Simulation summary

Formula	Case	Method	Remark	Log10 of the rate constant of crossing the barrier in s⁻¹ (from the start of the path, 400 °C)	Log10 of the rate constant of crossing the barrier in s⁻¹ (from the start of the path, 600 °C)	Log10 of the rate constant of crossing the barrier in s⁻¹ (from the start of the path, 800 °C)	Log10 of the rate constant of crossing the barrier in s⁻¹ (from the start of the path, 1000 °C)
otherwise H-covered Si(110)	reaction SiH2CH3* + H* → SiH2* + CH4(g) (elimination from an adsorbed fragment; the group's CH3 leaves with the other site's H) at two bonded surface atoms (Ge-SiH2CH3 and Ge-H), 1.25 nm² cell	transition-state theory on HSE06-D3(BJ)//r2SCAN+rVV10 with a ωB97M-V cluster correction	not checked against measurements	-7.1	-2.4	0.6	2.7